Task: estimate the DFT-r2SCAN result for HfCu4Si2 (space group P42/mnm).
Answer: mass per unit volume 8.74 g/cm³, formation energy with respect to competing phases -14 meV per atom, crystal binding energy relative to isolated atoms 4.80 eV per atom and D(EF) 0.32 per eV per atom